Calculated properties

Pt5SnSi (No. 123) by r2SCAN+SOC → E_form -0.52 eV atom⁻¹
WV2TaC4 (No. 160) by optB88-vdW (remark: doubtful: it includes the strain energy of another functional's geometry) → E_form -0.42 eV atom⁻¹
Sc2RuNi (No. 123) by DFT (r2SCAN) → E_form -0.60 eV atom⁻¹
VW2MoSi8 (No. 123) by DFT (LDA) → E_form -0.49 eV atom⁻¹
ordered RbSbS0.5TeSe0.5 (No. 1) by r2SCAN+D3(BJ) (remark: doubtful: it includes the strain energy of another functional's geometry) → E_form -0.70 eV atom⁻¹
CdCu6In (P-6m2) by DFT (LDA) → E_form 0.04 eV atom⁻¹
TiAgGa (No. 129) by DFT (r2SCAN) → E_form -0.17 eV atom⁻¹
YSc3C2Se2 (P3m1) by hybrid DFT (HSE06) (remark: doubtful: it includes the strain energy of another functional's geometry) → E_form -1.36 eV atom⁻¹
anticotunnite Li2S by DFT (r2SCAN) → E_form -1.47 eV atom⁻¹; vs observed: Li2S (Fm-3m): formation enthalpy -106.9 kcal/mol (298 K)
Mg2SiSe4 (No. 227) by r2SCAN+D3(BJ) → E_form -0.96 eV atom⁻¹
Mg3MnSe2Te2 (No. 160) by DFT (PBEsol) (remark: not the ground state) → E_form -0.76 eV atom⁻¹
Ta2CrRh9 (No. 164) by r2SCAN+rVV10 → E_form -0.46 eV atom⁻¹
Mg3Cd2ZnSe6 (No. 115) by DFT (PBEsol) → E_form -0.90 eV atom⁻¹
ordered KNa0.5Li0.5ZnTe2 (No. 21) by PET-OMat-S (machine-learned potential) → E_form -0.80 eV atom⁻¹
InAl3P2Sb2 (Cm) by SCAN+rVV10 → E_form -0.31 eV atom⁻¹
AgCu2PSe4 (No. 121) by DFT (PBEsol) → E_form -0.12 eV atom⁻¹